First-principles data

ZnF3 (space group Pm-3m)
functional: r2SCAN meta-GGA
interband ε2 (3 eV): 0.13
interband ε2 (5 eV): 0.03

Ca2Pd6SiB (space group R-3m)
functional: r2SCAN meta-GGA
interband ε2 (0.5 eV): 72
interband ε2 (0.75 eV): 42
interband ε2 (1 eV): 27
interband ε2 (1.25 eV): 19
interband ε2 (1.5 eV): 12
interband ε2 (2 eV): 19

PdPt8In2 (space group Immm)
functional: r2SCAN meta-GGA
interband ε2 (0.5 eV): 134
interband ε2 (0.75 eV): 71
interband ε2 (1 eV): 51
interband ε2 (1.25 eV): 37
interband ε2 (1.5 eV): 29
interband ε2 (2 eV): 22

IrTe2 (space group C2)
functional: r2SCAN+rVV10
interband ε2 (0.5 eV): 34
interband ε2 (0.75 eV): 28
interband ε2 (1 eV): 28
interband ε2 (1.25 eV): 19
interband ε2 (1.5 eV): 18
interband ε2 (2 eV): 17

Mg3Ni2Pd (space group P4/mmm)
functional: r2SCAN meta-GGA
interband ε2 (0.5 eV): 58
interband ε2 (0.75 eV): 31
interband ε2 (1 eV): 23
interband ε2 (1.25 eV): 19
interband ε2 (1.5 eV): 15
interband ε2 (2 eV): 10

Sr2La3Si7 (space group P-62m)
functional: r2SCAN meta-GGA
interband ε2 (0.5 eV): 48
interband ε2 (0.75 eV): 32
interband ε2 (1 eV): 24
interband ε2 (1.25 eV): 21
interband ε2 (1.5 eV): 17
interband ε2 (2 eV): 19

La4Co2Ni (space group I-42d)
functional: r2SCAN meta-GGA
interband ε2 (3 eV): 15
interband ε2 (5 eV): 5.3

ScNiGa3 (space group Pnma)
functional: r2SCAN meta-GGA
interband ε2 (3 eV): 17
interband ε2 (5 eV): 11

CsTl2Br4 (space group Cmcm)
functional: r2SCAN+rVV10
interband ε2 (0.5 eV): 1.6
interband ε2 (0.75 eV): 4.7
interband ε2 (1 eV): 4.5
interband ε2 (1.25 eV): 1.9
interband ε2 (1.5 eV): 0.73
interband ε2 (2 eV): 2.6

cubic Laves phase CaRh2
functional: r2SCAN meta-GGA
interband ε2 (3 eV): 10
interband ε2 (5 eV): 5.1

La2SnBi6 (space group C2/m)
functional: r2SCAN+rVV10
interband ε2 (0.5 eV): 69
interband ε2 (0.75 eV): 55
interband ε2 (1 eV): 54
interband ε2 (1.25 eV): 41
interband ε2 (1.5 eV): 37
interband ε2 (2 eV): 25

Zr2Sb (space group I4/mmm)
functional: r2SCAN meta-GGA
interband ε2 (0.5 eV): 45
interband ε2 (0.75 eV): 36
interband ε2 (1 eV): 32
interband ε2 (1.25 eV): 27
interband ε2 (1.5 eV): 28
interband ε2 (2 eV): 15

Mg2In5Ga2 (space group P-1)
functional: r2SCAN meta-GGA
interband ε2 (3 eV): 7.0
interband ε2 (5 eV): 1.7

LaMnRuSi2 (space group I-4m2)
functional: r2SCAN meta-GGA
interband ε2 (3 eV): 12
interband ε2 (5 eV): 8.5

LiRh2Ge (space group Fm-3m)
functional: r2SCAN meta-GGA
interband ε2 (0.5 eV): 16
interband ε2 (0.75 eV): 12
interband ε2 (1 eV): 13
interband ε2 (1.25 eV): 13
interband ε2 (1.5 eV): 14
interband ε2 (2 eV): 15

YCu2B2C (space group I4/mmm)
functional: r2SCAN meta-GGA
interband ε2 (0.5 eV): 15
interband ε2 (0.75 eV): 21
interband ε2 (1 eV): 21
interband ε2 (1.25 eV): 13
interband ε2 (1.5 eV): 9.9
interband ε2 (2 eV): 11